Computed values

When acetylacetone (enol) adsorbed on α-cristobalite SiO2(101) with 4.9 F per nm² (coverage 0.61 per nm², intact) is calculated with RPA+rSE@PBEsol//r²SCAN+rVV10 (remark: not checked against measurements), the adsorption energy (negative if bound) is -0.52 eV.